Calculated properties

[HSE06] L12 Pd3Ti, ε_biax = -2% in the (001) plane: calculated band gap = 0.0 eV
[PET-OMAD-S (machine-learned potential)] TiSiC2 in Pmn21: bulk modulus = 171 GPa
[RS-DDH] MgCd2ZnTe4 in Cm: calculated band gap = 2.0 eV
[r²SCAN] AuBa2Sb in No. 123, in the unit cell of Sr2AuSb: resistivity times mean free path, ρλ (in the basal plane) = 62.72 10⁻¹⁶ Ω m², resistivity times mean free path, ρλ (along c) = 19.86 10⁻¹⁶ Ω m²